Calculated properties

OH-terminated amorphous SiO$_2$ (4.1 OH nm⁻²), band of the bend of OH bonded to Si (mixed with the motion of the slab's own bonds; Si-O stretch of OH bonded to Si; one mode per cell) at the reacting site before the step O-H* + SiMe3(OEt) → O-SiMe3* + EtOH, 1.5 nm² per periodic cell / r2SCAN+rVV10 (remark: not checked against measurements; one small patch, and a learned potential made the glass; less sure, as it couples to atoms that were held) / infrared intensity (per cell, field normal to the surface) 69 km/mol
In-Zn-O in the amorphous phase (In:Zn at. ratio 2:1), In atom (bonded to 5 O; to 6 O without the defect; 2.36 Å from the defect) at an O vacancy with one H 3.1 Å away (charge -1; as H on metal; the missing O was bonded to 3 In; the metals nearest to the vacant site are In at 1.5 Å, In at 2.1 Å, In at 2.4 Å, Zn at 2.4 Å and In at 3.6 Å) / DFT (r2SCAN) (remark: such values missed their lab check, which had only other elements; a learned potential made the glass; it may ionize in a larger cell; metals trap two of the electrons, and in HSE06 such forms are almost never as stable as charge +1; includes a lasting rearrangement of the glass) / quadrupole coupling C_Q of ¹¹⁵In -373 MHz / field-gradient asymmetry η 0.33
ScAl (Pm-3m), Zr on Sc's site, rich limits set by the pure elements or spontaneous vacancies, ignoring other compounds / DFT (r2SCAN) (remark: not checked against measurements) / solution energy (Sc-rich, Zr from bulk Zr) 0.25 eV / solution energy (Al-rich, Zr from bulk Zr) -0.74 eV
O2 adsorbed on fluorinated hexagonal La2O3(0001), with 15.0 F per nm², coverage 0.83 per nm², intact / rev-vdW-DF2//r2SCAN+rVV10 (remark: not checked against measurements; one of several forms of this termination; the surface is metastable, as it has a lower form) / adsorption energy (negative if bound) -0.12 eV